DFT results

With DFT-HSE06, we obtain for In6Ga6AsP2Sb9 (P1) (remark: doubtful: it includes the strain energy of another functional's geometry) an enthalpy of mixing ΔH_mix from the Cm end members In₂Ga₂AsSb₃ and In₂Ga₂PSb₃ of -0.307 meV atom⁻¹.

With PBE+D3(BJ), we obtain for a neutral oxygen vacancy (V_O) (site 2 of 2) in trigonal Ca6 O4 S1 Se1 (P3̄m1) (36-atom cell) a theoretical widest DOS gap near the Fermi level EF of 0.758 eV and a theoretical E_LUMO − E_HOMO of 0.758 eV.

With r²SCAN+D3(BJ), we obtain for a sheet of monoclinic Hf1 S1 Se5 Sn2 (Cm) (1 layer) a CBM depth below vacuum of 5.53 eV.

Calculations on the (112̄0) rhombohedral C1 N1 Nb1 Ti1 surface (R3m) (9.3 Å film) with DFT-PBEsol (remark: doubtful) yield an electronic DOS in a window of about ±0.2 eV centered on the Fermi energy of 0.335 states/eV per atom.

Calculations on the (001) monoclinic O6 Ta2 Zn1 surface (C2) (17.5 Å film) with HSE06@PBE yield a CBM depth below vacuum of 1.72 eV.

Calculations on Ga4AlAs3PSb (Cm) with DFT-PBEsol yield a ρ of 4.880 g/cm³, an average nearest-neighbor distance ⟨dNN⟩ of 2.435 Å, an a of 20.97 Å, a b-axis length of 4.042 Å, a lattice constant c of 5.699 Å and a β angle of the conventional unit cell of 105.7 °.

Calculations on ScTiBiAlO6 (R3) with DFT-PBE (remark: doubtful: it includes the strain energy of another functional's geometry) yield a formation energy from the elements of -2.63 eV atom⁻¹.

With DFT-r2SCAN, we obtain for a neutral sulfur vacancy (V_S) (3-fold site) in monoclinic B2 Mg1 S6 Sr2 (C2/m) (33-atom cell, from the pure elements) (remark: doubtful: it includes the strain energy of another functional's geometry) a formation enthalpy of 3.77 eV.

With DFT-r2SCAN, we obtain for Sb substituting for Sn (3-fold site) in Ge2Si3C3Sn2 (P3m1) (1 in 6) a substitution energy of 1.60 eV.

Calculations on molybdenum replacing vanadium (Mo_V) in sulvanite Cu₃VS₄ (1 in 4) with r²SCAN+D3(BJ)-ATM yield a substitution energy of 2.23 eV.

With DFT (LDA), we obtain for ZnCdO2 (P4/mmm) a mean atomic volume of 11.2 Å^3/atom.

With PBE+D3(BJ), we obtain for the (110) cubic Mg₂Sn surface (9.5 Å film) an ionization energy of 3.63 eV.